DFT results

DFT (PBEsol) gives Ge1 Se8 Si1 Sn2 (Pmmm) an E$_{form}$ of -0.1 eV/atom. DFT (PBEsol) predicts that Mo1 Si6 Ta1 Zr1 (P2) has an E$_{form}$ of -0.6 eV/atom. r2SCAN+D3(BJ)-ATM predicts that Nb2 S5 Ta2 Te3 (Cm) (remark: doubtful: it includes the strain energy of another functional's geometry) has an E$_{form}$ of -0.9 eV/atom. DFT (r2SCAN) predicts that Al1 Ga2 N4 Y1 (Pm) (remark: doubtful: it includes the strain energy of another functional's geometry) has an E$_{form}$ of -1.1 eV/atom. MACE-MPA-0 (machine-learned potential) gives Al1 Mn1 Ni6 (P4/mmm) an E$_{form}$ of -0.3 eV/atom. vdW-DF-cx predicts that Se9 Sn4 Te1 Zr1 (P3m1) (remark: doubtful: it includes the strain energy of another functional's geometry) has an E$_{form}$ of -0.6 eV/atom. DFT (PBE) predicts that a sheet of Se1 Te1 Zr1 has an E$_{form}$ of -1.0 eV/atom. PET-OMat-S (machine-learned potential) predicts that W3NbS4Te4 (P3m1) (remark: doubtful: it includes the strain energy of another functional's geometry) has an E$_{form}$ of -0.5 eV/atom. PET-MAD-S 1.6 (machine-learned potential) gives PbSi4CGe4 (R3m) an E$_{form}$ of 0.4 eV/atom. SCAN predicts that Pb2 Si2 Sr1 (P-3m1) has an E$_{form}$ of 0.0 eV/atom. DFT (PBE) predicts that As6 Ba4 Cd3 Mn2 (Cmcm) has an E$_{form}$ of -0.6 eV/atom. DFT (r2SCAN) gives ordered Cd$_{0.25}$Zn$_{0.75}$O (P3m1) (remark: doubtful: it includes the strain energy of another functional's geometry) an E$_{form}$ of -1.5 eV/atom.